{"formula": "V₄Ba₂As₃Te", "sg": "P4/mmm", "xc": "r2SCAN meta-GGA", "average volume per atom [Å³/atom]": 23.2}
{"formula": "AlFeAc₂O₆", "sg": "P4/nbm", "xc": "r2SCAN+U", "remark": "the crystal is unstable", "decomposition energy per O₂ released [eV per molecule]": 6.61}
{"formula": "Ba5GeN2", "sg": "Pbam", "xc": "r2SCAN meta-GGA", "net spin moment [μB per atom]": 0.00}
{"formula": "BaHfWO6", "sg": "P-1", "xc": "r2SCAN meta-GGA", "calculated direct band gap [eV]": 4.08}
{"formula": "Al₂Co", "sg": "Pnma", "xc": "r2SCAN meta-GGA", "remark": "the magnetic order is undecided", "net spin moment [μB per atom]": 0.15}
{"formula": "Li₂Mg₆FeGaO₁₄C₂", "sg": "Pc", "xc": "r2SCAN+U", "net spin moment [μB per atom]": 0.00}
{"formula": "NiAs-type FeS", "sg": "P63/mmc", "xc": "r2SCAN+rVV10", "heat of formation [eV per atom]": -0.45, "measured": "formation enthalpy = -95.3 kJ/mol (NiAs type, 298 K)"}
{"formula": "NiWSiO6", "sg": "P21", "xc": "r2SCAN+U", "density ρ [g/cc]": 5.92, "energy above the convex hull of competing phases [meV/atom]": 48}